NbPdSi (Pnma, No. 62); DFT (r2SCAN); density ρ 8.36 g cm⁻³; energy relative to competing phases -19 meV/atom; atomisation energy per atom 5.78 eV per atom; N(E_F) 0.55 per eV per atom
Ba2MnTaO6 (I4/mmm, No. 139); DFT-PBE; density ρ 7.31 g cm⁻³; atomisation energy per atom 6.14 eV per atom
FeNiAl2 (Pmmm, No. 47); DFT (r2SCAN); density ρ 5.74 g cm⁻³; atomisation energy per atom 4.57 eV per atom; N(E_F) 0.374 per eV per atom
K3TaO2F4 (Imm2, No. 44); r2SCAN+rVV10; density ρ 3.85 g cm⁻³; energy relative to competing phases 70 meV/atom; atomisation energy per atom 5.13 eV per atom
Dy3Pd2Si3 (Cmcm, No. 63); DFT-PBE; density ρ 8.29 g cm⁻³; energy relative to competing phases 7 meV/atom; N(E_F) 0.37 per eV per atom
Na4AgHgF8 (I4/mmm, No. 139); DFT (r2SCAN); density ρ 4.72 g cm⁻³; energy relative to competing phases 100 meV/atom; atomisation energy per atom 3.27 eV per atom
Ni2FeO4 (Fd-3m, No. 227); DFT (r2SCAN); density ρ 5.73 g cm⁻³; atomisation energy per atom 4.98 eV per atom; N(E_F) 0.37 per eV per atom
NbC (P63/mmc, No. 194); DFT (r2SCAN); density ρ 7.34 g cm⁻³; energy relative to competing phases 384 meV/atom; atomisation energy per atom 7.28 eV per atom; N(E_F) 0.42 per eV per atom; vs measured: NbC (Fm-3m): density 7.78 g/cm³ (theoretical density); NbC (NaCl type, Fm-3m): cohesive energy 8.16 eV per atom
AgHg2Br5 (Cm); r2SCAN+rVV10; density ρ 6.26 g cm⁻³; energy relative to competing phases 36 meV/atom; atomisation energy per atom 1.99 eV per atom
Nb6SiB2 (P-62m, No. 189); DFT-PBE; density ρ 7.48 g cm⁻³; energy relative to competing phases 323 meV/atom; atomisation energy per atom 6.83 eV per atom; N(E_F) 0.84 per eV per atom
TlCuHg2Te4 (I-4, No. 82); DFT (r2SCAN); density ρ 7.33 g cm⁻³; atomisation energy per atom 2.18 eV per atom; N(E_F) 0.02 per eV per atom
Rb3MoI3Br3 (P63); r2SCAN+rVV10; density ρ 3.27 g cm⁻³; energy relative to competing phases 95 meV/atom; atomisation energy per atom 3.00 eV per atom; N(E_F) 0.00 per eV per atom
BaAgGe5 (I-4m2); DFT (r2SCAN); density ρ 5.66 g cm⁻³; energy relative to competing phases 186 meV/atom; atomisation energy per atom 3.57 eV per atom; N(E_F) 0.33 per eV per atom
LaAuO3 (C2/m, No. 12); DFT (r2SCAN); density ρ 8.33 g cm⁻³; energy relative to competing phases 31 meV/atom; atomisation energy per atom 5.23 eV per atom
CoO(OH) (P21/c, No. 14), spin polarization neglected; DFT (r2SCAN); density ρ 5.60 g cm⁻³; atomisation energy per atom 4.42 eV per atom; vs measured: CoO(OH) (NaHF2 type, R-3m): density 4.92 g/cm³ (X-ray density, X-ray powder diffraction)
LaAsO4 (I41/a); DFT-PBE; density ρ 5.63 g cm⁻³; energy relative to competing phases 17 meV/atom; atomisation energy per atom 5.63 eV per atom
Ta2Te (P4/nmm, No. 129); DFT-PBE; density ρ 11.93 g cm⁻³; atomisation energy per atom 6.44 eV per atom; N(E_F) 0.84 per eV per atom
Li4SeS2 (Cm, No. 8); DFT (r2SCAN); density ρ 2.25 g cm⁻³; atomisation energy per atom 3.28 eV per atom
SrBeSi (P63/mmc, No. 194); DFT-PBE; density ρ 3.20 g cm⁻³; energy relative to competing phases 47 meV/atom; atomisation energy per atom 3.57 eV per atom; N(E_F) 0.30 per eV per atom
LiGdCl4 (I41/a, No. 88); DFT (r2SCAN); density ρ 3.68 g cm⁻³; energy relative to competing phases 1 meV/atom; atomisation energy per atom 4.22 eV per atom
LiAlS2 (Pmc21); r2SCAN+rVV10; density ρ 2.09 g cm⁻³; energy relative to competing phases 11 meV/atom; atomisation energy per atom 4.34 eV per atom
Sc3SiC4 (Immm, No. 71); DFT (r2SCAN); density ρ 3.94 g cm⁻³; energy relative to competing phases 83 meV/atom; atomisation energy per atom 6.37 eV per atom; N(E_F) 0.25 per eV per atom
Zr2FeSb2 (Pmc21, No. 26); DFT (r2SCAN); density ρ 7.42 g cm⁻³; energy relative to competing phases 75 meV/atom; atomisation energy per atom 4.80 eV per atom; N(E_F) 0.56 per eV per atom
Hf2ON2 (Pnma, No. 62); r2SCAN+rVV10; density ρ 12.23 g cm⁻³; energy relative to competing phases 87 meV/atom; atomisation energy per atom 7.61 eV per atom
AgCdF3 (R3c, No. 161); DFT (r2SCAN); density ρ 6.13 g cm⁻³; energy relative to competing phases 41 meV/atom; atomisation energy per atom 3.23 eV per atom
MnB4O6N (I-4m2, No. 119); DFT (r2SCAN); density ρ 3.62 g cm⁻³; atomisation energy per atom 6.38 eV per atom
Li2TiCl5 (P2/m, No. 10); DFT (r2SCAN); density ρ 2.37 g cm⁻³; energy relative to competing phases 43 meV/atom; atomisation energy per atom 3.74 eV per atom
CaFe2O4 (Fd-3m, No. 227); r2SCAN+U; density ρ 4.20 g cm⁻³; energy relative to competing phases 75 meV/atom; vs measured: CaFe2O4 (Pnma): density 4.68 g/cm³
Li2GdAu4 (I4/mmm); DFT (r2SCAN); density ρ 12.33 g cm⁻³; energy relative to competing phases -13 meV/atom; atomisation energy per atom 3.66 eV per atom; N(E_F) 0.39 per eV per atom
CuMg9O10 (P-3m1); DFT-PBE; density ρ 3.66 g cm⁻³; energy relative to competing phases 41 meV/atom; atomisation energy per atom 4.84 eV per atom; N(E_F) 0.16 per eV per atom
TiSi4C5 (P3m1, No. 156); DFT-PBE; density ρ 3.45 g cm⁻³; energy relative to competing phases 169 meV/atom; atomisation energy per atom 6.44 eV per atom
VBe12 (I4/mmm); r2SCAN+rVV10; density ρ 2.46 g cm⁻³; energy relative to competing phases -13 meV/atom; atomisation energy per atom 4.08 eV per atom; N(E_F) 0.14 per eV per atom; vs measured: density 2.35 g/cm³